When HgIn (R-3m) (r2SCAN structure) is calculated with LAK, the Fermi velocity averaged over the Fermi surface is 14.5 ×10⁵ m/s.